VTi<sub>2</sub>SiC<sub>4</sub> in P3m1, -1.5% uniaxial strain along [11-20] by GFN1-xTB (tight binding) (remark: without LO-TO splitting) => highest Γ-point phonon frequency 759 1/cm
W-Ni compound WNi<sub>3</sub> in I4/mmm by GGA-PBEsol => cell volume per atom 11.5 Å³/atom
Mg-Ag-Sn compound Mg<sub>2</sub>Ag<sub>3</sub>Sn in C2/m by GGA-PBEsol (remark: doubtful: the cells may differ in a second way, such as a distortion that only some of them made, so their differences needn't come from the stated change) => mean density of states in a window of roughly ±0.4 eV centred on E<sub>F</sub> 0.278 states/eV per atom, frequency of the highest optical mode at Γ in the computed cell 247.8 1/cm
Ti-V-Pd compound Ti<sub>4</sub>VPd<sub>3</sub> in P4/mmm by r2SCAN+SOC => mean density of states in a window of roughly ±0.2 eV centred on E<sub>F</sub> 1.122 states/eV per atom
CdTlF<sub>6</sub> (cadmium thallium fluoride) in P-1 by r2SCAN+D3(BJ) => formation energy per atom -1.82 eV per atom
RbNiH (rubidium nickel hydride) in Cmcm by GGA-PBEsol => formation energy per atom 0.12 eV per atom
Ag-Pd-Sn compound Ag<sub>2</sub>PdSn in P4/mmm by HSE => mean density of states in a window of roughly ±0.4 eV centred on E<sub>F</sub> 0.303 states/eV per atom
SmBi<sub>2</sub>O<sub>4</sub>Cl in P4/mmm by PET-OMat-S (machine-learned potential) => min. optical phonon freq. at Γ (imag. as negative) 53.08 1/cm
WFeCoSi (tungsten iron cobalt silicide) in F-43m by WC => mean density of states in a window of roughly ±0.2 eV centred on E<sub>F</sub> 1.005 states/eV per atom, ⟨v<sub>F</sub>⟩ 2.366 10⁵ m/s, spin polarisation near the Fermi level -21.34 %, largest on-site spin moment 1.211 μB
Ca<sub>4</sub>PdPtAu<sub>2</sub>P<sub>4</sub> in Imm2 by r2SCAN-L => ΔH<sub>mix</sub> relative to Ca<sub>2</sub>PdAuP<sub>2</sub> (P-6m2) and Ca<sub>2</sub>PtAuP<sub>2</sub> (P-6m2) -1.545 meV per atom
LiSH in Ama2 by HSE => frequency of the highest optical mode at Γ in the computed cell 2702 1/cm
lanthanum oxide (La<sub>2</sub>O<sub>3</sub>) in R-3 by r²SCAN => min. optical phonon freq. at Γ (imag. as negative) 96.90 1/cm, orientation-averaged phonon thermal conductivity at room temperature 4.825 W/m-K, lattice thermal conductivity perpendicular to the c axis at room temperature 5.532 W/m-K, c-axis lattice thermal conductivity at room temperature 3.413 W/m-K, isotropic average of the lattice thermal conductivity tensor at room temperature in the absence of isotopic disorder 4.826 W/m-K